[HSE06] La3CuS5 (Pnma, orthorhombic): theoretical bandgap = 1.84 eV